DFT results

B3 AlP, V$_\text{Al}^{0}$, 54-atom cell, P-rich growth conditions / GGA-PBE (remark: doubtful) / defect formation energy: 3.7 eV
α′-Ag$_{3}$In (space group Pm-3m) / GGA-PBE / mean Fermi velocity: 11.80 10⁵ m/s
ordered Mg$_{0.5}$Zn$_{0.5}$O, film, in (010) orientation,, ~11 Å thick ({10-10} of the parent hexagonal lattice) / optB88-vdW / ionization potential: 5.5 eV
ordered ZnS$_{0.5}$Se$_{0.5}$(11-20) (space group R3m), d$_{slab}$ = 5.9 Å / revPBE+D3(BJ) / ionization potential: 5.8 eV
Ge$_{3}$Si$_{2}$Sn(100) (space group I-4m2), slab thickness 8.2 Å, H-passivated / HSEsol / ionization potential: 4.8 eV
β-tin Si (space group I4$_{1}$/amd), In$_\text{Si}$, 3.12% In-doped / GGA-PBEsol / lattice constant a: 4.787 Å / lattice constant c: 2.694 Å / mean distance from the doped site to its 6 nearest neighbours: 2.763 Å / change in volume per atom: 2.681 %
BaCa2F6 (space group P-3m1) / GGA-PBEsol / bulk modulus: 74 GPa
AlAs$_{3}$In$_{5}$P$_{3}$ (space group P3m1) / GGA-PBEsol / theoretical widest gap near the Fermi level: 0.286 eV / theoretical gap between filled and empty levels: 0.286 eV